| Formula | Symmetry | Case | Functional | Remark | Result |
|---|---|---|---|---|---|
| La2Li2Si3 | Cmcm, No. 63 | electron carriers | r²SCAN+SOC | The undoped crystal's own electrons and holes change the coefficient by 10 μV/K or more up to 10²⁰ per cm³ at 300 K, up to 10²¹ at 600 K and up to 10²¹ at 900 K, and the second set's often at heavier doping and lower temperature too. Those values hang on the overlap, and on giving electrons and holes the same relaxation time. r2SCAN can close a real gap | thermoelectric power at 600 K and a carrier density of 1e+18 cm⁻³ -15 μV K⁻¹ |
| BaTeF6 | Fdd2, No. 43 | holes in the valence band | HSE06+SOC | The holes are so heavy that they may hop rather than move in bands, which the calculation assumes | thermoelectric power at 600 K and a carrier density of 1e+18 cm⁻³ 797 μV K⁻¹; thermoelectric power at 600 K and a carrier density of 1e+19 cm⁻³ 599 μV K⁻¹; thermoelectric power at 600 K and a carrier density of 1e+20 cm⁻³ 400 μV K⁻¹; thermoelectric power at 600 K and a carrier density of 1e+21 cm⁻³ 200 μV K⁻¹ |
| Ir4Si5 | P21/m | electrons | HSE06+SOC | - | thermoelectric power at 600 K and a carrier density of 1e+21 cm⁻³ -1 μV K⁻¹ |
| Nb2Ba6O11 | P1, No. 1 | electron carriers | r²SCAN+SOC | - | thermoelectric power at 600 K and a carrier density of 1e+18 cm⁻³ -705 μV K⁻¹; thermoelectric power at 600 K and a carrier density of 1e+19 cm⁻³ -507 μV K⁻¹; thermoelectric power at 600 K and a carrier density of 1e+20 cm⁻³ -310 μV K⁻¹; thermoelectric power at 600 K and a carrier density of 1e+21 cm⁻³ -121 μV K⁻¹ |